MgAgAs-type HfNiSn by DFT (r2SCAN) -> formation enthalpy -0.7 eV atom⁻¹
La$_3$Al$_5$O$_{12}$ garnet by DFT (r2SCAN) -> formation enthalpy -3.5 eV atom⁻¹